Computed values

Crystal  Symmetry  Case  Method  Near-Fermi-level density of states (DOS, window half-width ≈ 0.2 eV) [states/eV per atom]
TaGe2  P6222  at 5 GPa  r2SCAN+SOC  0.341